Simulation summary

[HSE06 hybrid DFT] cubic Cs2SiH6 in Fm-3m, (110) surface, 11.8 Å thick: ionization potential = 4.89 eV
[TM] ScCuSnS3 in Cmc21, (110) surface, 10.8 Å film (remark: doubtful: it includes the strain energy of another functional's geometry): surface energy = 0.59 J/m²
[DFT (PBEsol)] triclinic Ca4Mg6ZnIn3 in P1: density of states within about 0.4 eV of the Fermi level = 0.542 states/eV per atom, energy of mixing from Ca2Mg3Zn2 and Ca2Mg3In2 in the C2/m structure = 2.126 meV/atom
[DFT (PBEsol)] tetragonal NiRu8 in I4/mmm: energy of formation = 0.11 eV per atom
[SOGGA] cubic Na2LiCoH6 in Fm-3m (remark: doubtful: it includes the strain energy of another functional's geometry): energy of formation = -0.29 eV per atom
[HSE06 hybrid DFT] NbNi4 in Imma, (001) surface, 12.2 Å film: work function = 4.58 eV
[r2SCAN meta-GGA] hexagonal Ti6Ga2C in P-62m, neutral H at an interstitial site, supercell of 27 atoms: density of states within about 0.4 eV of the Fermi level = 0.682 states/eV per atom
[DFT-LDA] rhombohedral RbNbO3 in R3m: mean electron mass = 1.33 electron masses
[r²SCAN+D3(BJ)] trigonal Hf4TiSe10 in P-3m1: lattice constant a = 3.716 Å, lattice constant c = 30.82 Å
[DFT (PBEsol)] monoclinic IrSiTe in P2_1/c: energy of formation = -0.54 eV per atom
[PET-OMat-S (machine-learned potential)] tetragonal MgAu5Cu4 in P4/mmm, neutral Mg-site vacancy, 40-atom supercell, elemental reference states: defect formation energy = 1.84 eV
[HSE06 hybrid DFT] HfMoO4 in I41/amd, Cr substituting for Mo, 1 in 4: computed gap between filled and empty levels = 1.468 eV, net spin moment of the cell = 8 μB, largest spin moment on one atom = 2.268 μB